DFT results

[DFT (PBE)] ordered MoS₁.₅Te₀.₅, freestanding sheet (remark: doubtful): ionization potential = 5.00 eV
[HSE06 hybrid DFT] InScAl₂O₆ (010) (P2₁/c, no. 14), 7.7 Å thick: ionization potential = 7.41 eV
[DFT-LDA] CaAl2Si2-type BaCd₂As₂ (10-11) (P-3m1, no. 164), 6.9 Å thick: ionization potential = 4.27 eV
[DFT (PBE)] Zn₂PI, freestanding sheet (remark: doubtful): ionization potential = 3.83 eV